When the band of the Ru-N stretch of NH2 bonded to N and Ru (mixed with the skeletal bend at NH bonded to N and Ru; one mode per cell) at the reacting site after the step O-Ru(EtCp)* + N2H4 → O-Ru(NHNH2)* + EtCpH (earlier: Ru(EtCp)(dmpd) binds at O-H and loses dmpd as Hdmpd; dmpd = 2,4-dimethylpentadienyl) on low-cristobalite SiO$_2$(101) (single-silanol coverage: 4.9 nm⁻²) (1.6 nm² cell) is calculated with DFT-PBEsol (remark: the product may have lower forms), the average interatomic distance in the bonds that stretch is 2.055 Å.